{"formula": "reaction Ru(chd)(CO)3* → Ru(CO)3* + chd* on Ru(0001) precovered with 5.0 O per nm²", "case": "1.59 nm² cell, chd: 1,3-cyclohexadiene", "xc": "rev-vdW-DF2", "remark": "this method missed its lab check on clean surfaces' barriers; the path may rise further; only an estimate, as no saddle converged", "activation barrier relative to the adsorbed reactant [eV]": 2.96}
{"formula": "reaction MoH2Cp2* → MoH2(cyclo[CCHCHCHCH])(Cp)* + H* on Mo(110) precovered with 4.6 H per nm²", "case": "slab cell with a surface area of 1.75 nm²", "xc": "r2SCAN+rVV10//rev-vdW-DF2", "remark": "the same calculation in rev-vdW-DF2 missed its lab check on clean surfaces' barriers", "activation barrier relative to the adsorbed reactant [eV]": 0.96, "TS energy vs. gas-phase reactant [eV]": -3.96}